Simulation summary

ωB97M-V//ωB97X-D3(BJ) predicts that the gas-phase dissociative electron attachment e⁻ + SiEt → Si + C2H5⁻ (remark: not checked against measurements) has a reaction threshold energy from thermochemistry at 0 K of 3.08 eV.

r2SCAN-D4//ωB97X-D3(BJ) gives the gas-phase dissociative ionization e⁻ + MoCpMe → MoMe⁺ + Cp + 2 e⁻ (remark: not checked against measurements) a reaction threshold energy from thermochemistry at 0 K of 10.52 eV.